Simulation summary

formula & case & functional & remark & IR intensity per cell from the dynamic dipole normal to the surface [km/mol] \\
\hline
(101) face of α-cristobalite SiO2 bearing 2.4 –OSi(CH3)3 and 2.4 –OH groups per square nanometer & band of the C-H stretch of CH3 bonded to Si (one mode per cell) at the reacting site after the step O-H* + HfCl4 → O-HfCl3* + HCl, 1.6 nm² surface cell & rev-vdW-DF2 & not checked against measurements; one of several forms of this termination; the product may have lower forms & 0.8 \\